According to SOGGA, the (110) surface of Ti2Ni2AlBi (I-42d) (10.3 Å film) has a surface energy per unit area of 1.97 J/m². According to DFT (r2SCAN), a (110)-oriented surface of Y4RuCu3 (P4/mmm) (7.2 Å thick) has a surface energy per unit area of 1.29 J/m². According to BLYP, a (001)-oriented surface of YGaF6 (Fm-3m) (16.2 Å thick) (remark: doubtful: it includes the strain energy of another functional's geometry) has a surface energy per unit area of 0.59 J/m². According to DFT (LDA), a (11-20)-oriented surface of CaMgAu2 (R-3m) (4.7 Å thick) (remark: doubtful: it includes the strain energy of another functional's geometry) has a surface energy per unit area of 0.96 J/m². At the MACE-MPA-0 (machine-learned potential) level, a (101)-oriented surface of IrNi5Zn4 (P4/mmm) (10.4 Å thick) shows a surface energy per unit area of 1.85 J/m². According to PET-OMAD-S (machine-learned potential), a (001)-oriented surface of AgSn2Bi (P21/m) (11.1 Å thick) has a surface energy per unit area of 0.40 J/m². According to BEEF-vdW, the (11-20) surface of Ga3AlP2Sb2 (R3m) (4.1 Å film) (remark: doubtful: it includes the strain energy of another functional's geometry) has a surface energy per unit area of 0.41 J/m². At the PET-OMat-S (machine-learned potential) level, a (11-20)-oriented surface of PdNi7 (R-3m) (5.0 Å thick) shows a surface energy per unit area of 2.16 J/m². At the BEEF-vdW level, the (100) surface of FeCo2Pt (I-4m2) (5.4 Å film) (remark: doubtful: it includes the strain energy of another functional's geometry) shows a surface energy per unit area of 2.28 J/m². At the r²SCAN+SOC level, a (110)-oriented surface of Ti3Ru2Pt (P4/mmm) (4.4 Å thick) (remark: doubtful: it includes the strain energy of another functional's geometry) shows a surface energy per unit area of 2.02 J/m². At the SOGGA level, a (110)-oriented surface of ScTiPd2 (P4/mmm) (8.9 Å thick) (remark: doubtful: it includes the strain energy of another functional's geometry) shows a surface energy per unit area of 1.54 J/m². At the hybrid DFT (HSE06) level, a (010)-oriented surface of K2VCl3F (Immm) (12.2 Å thick) (remark: not the ground state) shows a surface energy per unit area of 0.27 J/m².